DFT results

| Crystal | Symmetry | Functional | Result |
|---|---|---|---|
| Mo₂Nb₂Ti₅ | C2/m | DFT (r2SCAN) | per-atom electron population of the occupied Ti(3d) states 2.8; mean energy of the filled titanium 3d states measured from the Fermi level -1.29 eV; per-atom electron population of the occupied Nb(4d) states 4.5; mean energy of the filled niobium 4d states measured from the Fermi level -1.76 eV; per-atom electron population of the occupied Mo(4d) states 5.6; mean energy of the filled molybdenum 4d states measured from the Fermi level -1.75 eV |
| C36H26Br2N2O8 | P-1 | r2SCAN+rVV10 | per-atom electron population of the occupied C(2p) states 2.7; occupied C 2p band center relative to the valence band maximum -5.10 eV; per-atom electron population of the occupied H(1s) states 0.7; occupied H 1s band center relative to the valence band maximum -6.32 eV; per-atom electron population of the occupied O(2p) states 4.7; occupied O 2p band center relative to the valence band maximum -3.49 eV |
| HfTi4Al | Cmmm | DFT (r2SCAN) | per-atom electron population of the occupied Hf(5d) states 3.3; mean energy of the filled hafnium 5d states measured from the Fermi level -1.71 eV; per-atom electron population of the occupied Ti(3d) states 2.9; mean energy of the filled titanium 3d states measured from the Fermi level -1.28 eV; per-atom electron population of the occupied Al(3p) states 2.6; mean energy of the filled aluminum 3p states measured from the Fermi level -2.52 eV |
| Mn₁₂P₇Sm₂ | P-6 | DFT (r2SCAN) | per-atom electron population of the occupied Sm(5d) states 2.6; mean energy of the filled samarium 5d states measured from the Fermi level -3.22 eV; per-atom electron population of the occupied Mn(3d) states 5.8; mean energy of the filled manganese 3d states measured from the Fermi level -2.82 eV; per-atom electron population of the occupied P(3p) states 4.0; mean energy of the filled phosphorus 3p states measured from the Fermi level -4.71 eV |
| B₂O₆PbZn₂ | Pccn | DFT (r2SCAN) | per-atom electron population of the occupied B(2p) states 1.0; occupied B 2p band center relative to the valence band maximum -4.67 eV; per-atom electron population of the occupied O(2p) states 5.1; occupied O 2p band center relative to the valence band maximum -3.18 eV |
| CdCsO₄P | P2₁ | DFT (r2SCAN) | per-atom electron population of the occupied O(2p) states 5.1; occupied O 2p band center relative to the valence band maximum -2.47 eV |
| Os₃Th₇ | P6₃mc | DFT (r2SCAN) | per-atom electron population of the occupied Th(6d) states 2.8; mean energy of the filled thorium 6d states measured from the Fermi level -2.05 eV; per-atom electron population of the occupied Th(5f) states 0.5; mean energy of the filled thorium 5f states measured from the Fermi level -1.64 eV; per-atom electron population of the occupied Os(5d) states 6.9; mean energy of the filled osmium 5d states measured from the Fermi level -2.50 eV |
| Ge₂O₈Rb₃Ta | P-3m1 | DFT (r2SCAN) | per-atom electron population of the occupied Ta(5d) states 2.4; occupied Ta 5d band center relative to the valence band maximum -4.27 eV; per-atom electron population of the occupied O(2p) states 5.1; occupied O 2p band center relative to the valence band maximum -2.30 eV |